DFT results

[r²SCAN+rVV10] ordered Ba₀.₅Sr₀.₅Te₂ (space group P4/nbm): upper limit of the phonon spectrum = 182 1/cm, average phonon frequency = 91 1/cm, Debye temperature θD from the average phonon frequency = 175 K, largest gap in the vibrational density of states (VDOS) = 27 1/cm, zero-point energy correction = 17.0 meV atom⁻¹, isochoric specific heat capacity (298 K) = 0.200 J/(g K)
[r²SCAN + spin-orbit coupling] Cd2 Cu1 Ga1 Se4 (space group I-42m), free carriers (electrons) (remark: The undoped crystal's own electrons and holes change the coefficient by 10 μV/K or more up to 10¹⁸ per cm³ at 900 K, and the second set's often at heavier doping and lower temperature too. Those values hang on the gap, and on giving electrons and holes the same relaxation time. r2SCAN usually makes a gap too narrow. HSE06 gives these bands a gap of 1.29 eV): thermopower at 900 K for a doping level of 1e+18 cm⁻³ = -264 μV K⁻¹, thermopower at 900 K for a doping level of 1e+19 cm⁻³ = -162 μV K⁻¹
[r2SCAN] Mg2Ti3O8 (space group P63mc): formation energy from the elements = -3.21 eV/atom
[r2SCAN] Ba1 S3 (space group P2₁2₁2): powder SHG coefficient = 2.12 pm/V, max. d_SHG (all polarizations parallel) = 2.89 pm/V, Miller's delta = 0.022 pm/V
[HSE06 + spin-orbit coupling] Ca1 Nb2 O11 P2 (space group C2/c), free holes: thermopower at 300 K for a doping level of 1e+18 cm⁻³ = 648 μV K⁻¹, thermopower at 300 K for a doping level of 1e+19 cm⁻³ = 450 μV K⁻¹, thermopower at 300 K for a doping level of 1e+20 cm⁻³ = 255 μV K⁻¹, thermopower at 300 K for a doping level of 1e+21 cm⁻³ = 77 μV K⁻¹
[r2SCAN] clinohedrite (CaZnSiO₄·H₂O): powder SHG coefficient = 0.57 pm/V, max. d_SHG (all polarizations parallel) = 0.84 pm/V, Miller's delta = 0.090 pm/V
[HSE06 + spin-orbit coupling] Ca1 Na2 O12 P4 (space group P4/nbm), free holes: thermopower at 900 K for a doping level of 1e+18 cm⁻³ = 736 μV K⁻¹, thermopower at 900 K for a doping level of 1e+19 cm⁻³ = 538 μV K⁻¹, thermopower at 900 K for a doping level of 1e+20 cm⁻³ = 341 μV K⁻¹, thermopower at 900 K for a doping level of 1e+21 cm⁻³ = 161 μV K⁻¹
[r²SCAN + spin-orbit coupling] Na1 P1 Zn1 (space group P4/nmm) (remark: The undoped crystal's own electrons and holes change the coefficient by 10 μV/K or more up to 10¹⁸ per cm³ at 900 K, and the second set's often at heavier doping and lower temperature too. Those values hang on the gap, and on giving electrons and holes the same relaxation time. r2SCAN usually makes a gap too narrow. HSE06 gives these bands a gap of 1.75 eV): intrinsic electron or hole concentration at 600 K = 6.4e+14 cm⁻³, intrinsic electron or hole concentration at 900 K = 6.2e+16 cm⁻³
[HSE06] Au1 Ba1 Ca1 Sb1 (space group F-43m): optical dielectric constant = 19.3, index of refraction = 4.40, n_max − n_min = 0.000, optical reflectivity at photon energies below Eg = 0.396, αe = 24.9 Å³ per formula unit
[r²SCAN + spin-orbit coupling] Al1 Ga2 La3 O9 (space group P-3m1), free carriers (electrons): (PF/τ)_max (300 K) = 6.2 ×10¹⁰ W/(m K² s), (PF/τ)_max (600 K) = 16 ×10¹⁰ W/(m K² s), (PF/τ)_max (900 K) = 25 ×10¹⁰ W/(m K² s)
[HSE06 + spin-orbit coupling] Ca1 Sn1 Sr1 (space group Pnma): intrinsic electron or hole concentration at 300 K = 4.2e+13 cm⁻³, intrinsic electron or hole concentration at 600 K = 7.2e+16 cm⁻³, intrinsic electron or hole concentration at 900 K = 1.4e+18 cm⁻³
[r2SCAN] Rb2Zn3S4 (space group Ibam), at 300 K: lattice thermal conductivity = 1.5 W/(m·K), isotopically pure κph = 1.5 W/(m·K), lattice thermal conductivity at a grain size of 100 nm = 1.2 W/(m·K), phonon thermal diffusivity = 0.91 mm²/s, constant-volume heat capacity = 1.61 MJ/(m³ K), heat-capacity-weighted phonon–phonon linewidth in per cent of frequency = 3.2
[r2SCAN] Sc2AsTe (space group P63/mmc): root-mean-square displacement of scandium along the c axis at 298 K = 0.078 angstrom, r.m.s. amplitude of thermal vibration of Sc transverse to the c-axis at T = 298 K = 0.084 angstrom, root-mean-square displacement of arsenic along the c axis at 298 K = 0.080 angstrom, r.m.s. amplitude of thermal vibration of As transverse to the c-axis at T = 298 K = 0.072 angstrom, root-mean-square displacement of tellurium along the c axis at 298 K = 0.074 angstrom, r.m.s. amplitude of thermal vibration of Te transverse to the c-axis at T = 298 K = 0.077 angstrom
[r²SCAN + spin-orbit coupling] CdZnTe2 (space group P-4m2), electrons: max. power factor/τ (Seebeck magnitude ≥ 100 μV/K, T = 600 K) = 3.4 ×10¹⁰ W/(m K² s), max. power factor/τ (Seebeck magnitude ≥ 100 μV/K, T = 900 K) = 6.7 ×10¹⁰ W/(m K² s)
[r2SCAN] Au1 Cr4 In1 S8 (space group F-43m): vibrational free energy F_vib at T = 50 K = 44 meV atom⁻¹, vibrational free energy F_vib at T = 100 K = 41 meV atom⁻¹, vibrational free energy F_vib at T = 200 K = 27 meV atom⁻¹, vibrational free energy F_vib at T = 298 K = 4 meV atom⁻¹, vibrational free energy F_vib at T = 600 K = -107 meV atom⁻¹, vibrational free energy F_vib at T = 1000 K = -314 meV atom⁻¹
[r2SCAN] Ni1 S14 Si2 Y6 (space group P3), 600 K: median mean free path Λ of thermal energy carriers = 18 nm, κ-weighted median phonon speed = 3.1 km s⁻¹, median τph (heat carriers) = 4.6 ps